Computed values

With r2SCAN, we obtain for Y at the Σ17 (530)[001] symmetric tilt grain boundary in bcc Mo (most stable site, one solute atom per 0.87 nm²) a d_min(Y-Mo) at the Y solute of 2.79 angstrom, a Bader charge of the Y solute of 1.37 e and a Voronoi cell volume of the Y solute of 19.5 Å^3.